First-principles data

Calculations on a 2D sheet of ordered HfS0.5Se1.5 (P2/m, No. 10) (2-layer-thick film) with r²SCAN yield a CBM depth below vacuum of 5.1 eV.
With r²SCAN, we obtain for neutral V_Na (site 2 of 2) in Na2ZnGeO4 (Pc, No. 7) (32-atom supercell, referenced to the pure elements) a formation energy E_f of 4.8 eV.
With MS-PBEl, we obtain for YTiCu3Pd3 (Pm, No. 6) a D(E) averaged from about 0.4 eV below to about 0.4 eV above EF of 0.544 states/eV per atom.
With PBEsol, we obtain for BaSr2Fe3O9 (P-3m1, No. 164) a formation energy per atom of -2.1 eV per atom.
Calculations on a (001)-oriented LiBaGaP2 surface (C2/m, No. 12) (8.3 Å thick film) with LDA yield a CBM depth below vacuum of 2.7 eV.
With PBEsol, we obtain for a (001)-oriented Ca4IrPt surface (C2/c, No. 15) (10.5 Å thick film) a surface energy σ of 0.9 J/m2.
Calculations on a neutral Ge-on-Ta antisite (6-fold site) in Ti3Ta3Ge4 (C2) (30-atom cell, from the pure elements) with N12 (remark: doubtful: it includes the strain energy of another functional's geometry) yield a formation energy E_f of 2.7 eV.
Calculations on a (010)-oriented Y2S2Se surface (Immm, No. 71) (10.7 Å thick film) with MVS yield an ionization potential of 6.2 eV.